[HSE06 on r2SCAN geometries] Zn2SnO4 (P4122) with 12.5% of the Sn sites occupied by Mo (1.5×10²¹ cm⁻³), periodic array of neutral dopants, at the undoped r2SCAN lattice, no spin-orbit coupling (remark: not checked against measurements): calculated Mo d in-gap level position (majority spin, mean) relative to the valence band maximum = 1.79 eV, calculated bottom of the Mo d level in the majority-spin channel within the bandgap, relative to the valence band maximum = 1.70 eV, calculated majority-spin Mo d gap-level top, E − E_VBM = 1.88 eV, occupation of the in-gap Mo d level in the majority-spin channel = 100 %, share on Mo of the majority-spin Mo d level in the gap = 71 %
[RPBE//rev-vdW-DF2] the reaction Al(CH3)2Cl* → Al(CH3)2* + Cl* on Al/Ir-terminated IrAl(110) precovered with 2.9 PF3 per nm², 1.02 nm² cell (remark: a bond is so stretched that an adsorbate may be little more than its pieces; it may split as it lands; no saddle was found on the path): energy of the highest point on the proposed path relative to the adsorbed reactant = 0.35 eV
[ωB97M-V/SMD//B3LYP-D4] the aqueous cleavage of the Zr-O bond of Zr(OH)3-OZr(OH)3 (a cluster model of ZrO2) by acid hydrolysis with H3O⁺, 2 further explicit waters, etchant at 1 mol/L, hydrolysis (remark: this method missed its lab check; includes the metal's uptake of water; the metal may hold too few waters; forms with a further bridge, which can be much lower, were left out): E_elec(RC) rel. to isolated reactants = -159.1 kJ mol⁻¹, electronic barrier to Zr–O bond scission measured from the separated reactants = -112.1 kJ mol⁻¹, E_el(product complex) − E_el(separated reactants) = -117.8 kJ mol⁻¹
[rev-vdW-DF2 with HSE06 band edges] FeSi-type RuSi [P213], Pt_i center, with the pure elements as reservoirs (remark: an unsure finite-size correction; a lower state may be missing; not checked against measurements): midgap formation energy = 5.29 eV, ground-state defect charge for E_F − E_V = E_g/2 = 0.00 e
[HSE06 on r2SCAN geometries] Br-doped ZnTe (F-43m, 6.25% of Te sites substituted, 1.1×10²¹ cm⁻³), periodic array of neutral dopants, at the undoped r2SCAN+rVV10 lattice, no spin-orbit coupling (remark: not checked against measurements; the sampled k-points may miss some valleys): E_F relative to the CB edge (undoped host, equal number of excess electrons, jellium countercharge) = 0.724 eV
[r2SCAN meta-GGA] hexagonal MoSi2 [P6222], C40 structure, in shear on (0001) along [-12-10], other stresses relaxed (remark: treated as a metal, though r2SCAN gives it a small gap): separation of the molybdenum–silicon neighbours most extended by the load when sheared to 17.5% strain = 2.758 angstrom, separation of the molybdenum–silicon neighbours most extended by the load when sheared to 19.8% strain = 2.796 angstrom, separation of the molybdenum–silicon neighbours most extended by the load when sheared to 20.6% strain = 2.804 angstrom, separation of the molybdenum–silicon neighbours most extended by the load when sheared to 21% strain = 2.809 angstrom, separation of the molybdenum–silicon neighbours most extended by the load when sheared to 21.4% strain = 2.811 angstrom, separation of the molybdenum–silicon neighbours most extended by the load when sheared to 21.9% strain = 2.762 angstrom
[HSE06 on r2SCAN geometries] a-In-Ga-O (cation ratio In:Ga = 1:1), O atom (bonded to 3 In and 1 Ga; to 3 In without the defect; 2.28 Å from the defect) at interstitial H (charge -1; as a hydroxyl; nearest metals In at 2.5 Å, In at 2.5 Å, In at 2.6 Å, In at 2.8 Å and Ga at 3.0 Å) (remark: such values missed their lab check; a learned potential made the glass; metals trap two of the electrons, and in HSE06 such forms are almost never as stable as charge +1; includes a lasting rearrangement of the glass): ¹⁷O quadrupolar coupling constant C_Q = -3.71 MHz
[r2SCAN+rVV10] Si(111), with one OH on each top Si atom, etch step (*Si)3Si(OH) + HF(g) + HF(g) → (*Si)2SiF(OH) + *SiH + HF(g) (HF breaking the Si-Si back bond, with a second HF as the proton's relay), 1.15 nm² cell: Δμ per cell along the outward normal (final minus initial surface, any gaseous product removed) = -0.20 e Å
[r2SCAN+rVV10] 4-atom Ti cluster on the bare m-HfO2(-111) surface, lowest heaped or upright form: minimum Ti–Ti distance within the cluster = 2.40 angstrom, distance to the nearest surface O atom = 2.00 angstrom, Σq_Bader over the cluster atoms = 1.39 e, cluster net spin magnetic moment from Hirshfeld analysis = 2.1 μB, cluster adhesion energy referenced to the unrelaxed gas-phase cluster in its supported shape (positive means bound) = 7.89 eV
[HISS] bixbyite In2O3, N_O center, net spin 1 μB at charge +2 and 0 μB at charge +1 (remark: one charge is never the lowest (negative U); the host also self-traps holes; such values missed their lab check): vertical optical emission energy, defect to valence band, charge +1 before capture = 0.72 eV
[RPBE] a single Al adatom on Al(111) under 3% of biaxial tension (remark: not checked against measurements): activation energy for adatom hopping along the easiest direction = 0.056 eV
[DFT (PBEsol)] antipolar orthorhombic (Pbca) ZrO2 with Sc on 6.25% of the cation sites and Cl on 3.12% of the anion sites, stress-free, one quasi-random Zr30Sc2O62Cl2 cell (remark: not checked against measurements): smallest pseudocubic lattice constant = 5.045 angstrom, intermediate pseudocubic lattice constant = 5.096 angstrom, long-axis lattice parameter of the pseudocubic cell = 5.273 angstrom
[r2SCAN meta-GGA] BAs [F-43m], (111) surface, 19.3 Å slab, relaxed in the 1×1 cell, cut between atomic planes 2.07 Å apart, with B outermost on one side and As on the other (remark: may depend on the slab's thickness): electron work function (on the side cut with B outermost) = 4.58 eV, electron work function (on the side cut with As outermost) = 5.39 eV
[r2SCAN+rVV10] bare α-Al2O3 (1-102) substrate, C atom (in C5H7O2; bonded to 3 H and C; one of 2 alike) of reacted acetylacetone (enol) (split into C5H7O2 (on Al) and H (on O)), coverage 0.82 per nm² (remark: other products may be lower): r(C-H) = 1.09 angstrom, d(C–C) = 1.50 angstrom, perpendicular height above the outermost heavy atom of the adsorbate-free substrate = 3.2 angstrom
[HISS + transition-state theory with r2SCAN prefactors] oxygen vacancy in amorphous Ga2O3, 180-atom sample no. 4 (remark: a learned potential made the glass; not checked against measurements; corrected for the glass's own relaxation; a lower path may be missing): log₁₀ D_eff (cm² s⁻¹) at 100 °C, accounting for trapping in charge state 0, with the Fermi level at the conduction-band minimum = -38.1, log₁₀ D_eff (cm² s⁻¹) at 200 °C, accounting for trapping in charge state 0, with the Fermi level at the conduction-band minimum = -30.2, log₁₀ D_eff (cm² s⁻¹) at 300 °C, accounting for trapping in charge state 0, with the Fermi level at the conduction-band minimum = -25.0, log₁₀ D_eff (cm² s⁻¹) at 400 °C, accounting for trapping in charge state 0, with the Fermi level at the conduction-band minimum = -21.4
[harmonic transition-state theory on r2SCAN+rVV10//rev-vdW-DF2] bond cleavage in N2H4* to yield NH2NH* and H* on Ir(111) with an acetylacetonate adlayer of 3.1 ligands nm⁻², 1.61 nm² cell, acac: acetylacetonate (remark: the same calculation in rev-vdW-DF2 missed its lab check on clean surfaces' barriers; the layer rearranges into a higher form than its reference, and a lower one may exist; the layer has a lower arrangement that the search missed; the barrier may be too high, as the path starts above the reactants' lowest state; the search may have missed a lower arrangement of the layer): log10 k_f(200 °C) in s⁻¹ = 5.2, log10 k_f(300 °C) in s⁻¹ = 6.7, log10 k_f(400 °C) in s⁻¹ = 7.7